Computed values

compound	system	functional	remark	transition-state energy (relative to the separated reactants) [eV]	activation barrier (from the adsorbed state) [eV]	shift of the transition-state energy by the inhibitor (inhibited less uninhibited surface, each at its best site) [eV]
clean ruthenium (0001) surface	reaction Ru(acac)2(CO)2 → Ru(acac)(CO)2* + acac* (Ru(acac)2(CO)2 = bis(acetylacetonato)dicarbonylruthenium) at a full inhibitor layer of butanethiol (bound by BuSH → C4H9S* + ½ H2; 5.7 per nm²), less one molecule per cell,, 1.57 nm² cell	r2SCAN+rVV10	not checked against measurements; from a constrained structure, not a true saddle	3.39	4.15	6.88